Formula; Space group; System; Theory; Result
CaMnRuGe2 (1 0 0) surface; I-4m2; 6.0 Å slab; DFT (r2SCAN); "near-Fermi-level density of states (DOS, window half-width ≈ 0.2 eV) 0.491 states/eV per atom; degree of spin polarisation around EF -7.86 %; highest spin magnetic moment among all atomic sites 3.657 μB"
TlCO2H (0 0 1) surface; Pnna; 11.7 Å slab; SevenNet-l3i5 (machine-learned potential); γ_surf 0.16 J/m²